cubic tungsten carbide by PBEsol => bulk modulus K 392 GPa [measured: WC (P-6m2): bulk modulus = 383 GPa (ceramic, hot-pressed, 2.8 wt% W2C, about 1% porosity)]
BiSnMn6 (space group P-6m2, No. 187) by PET-OMat-S (machine-learned potential) => bulk modulus K 137 GPa
Sn3PbBa2O9 (space group P4/mmm, No. 123) by MACE-MPA-0 (machine-learned potential) => bulk modulus K 136 GPa
gamma-TiAl (space group P4/mmm) by SevenNet-0 (machine-learned potential) => bulk modulus K 112 GPa [measured: TiAl (γ, P4/mmm): bulk modulus = 111 GPa]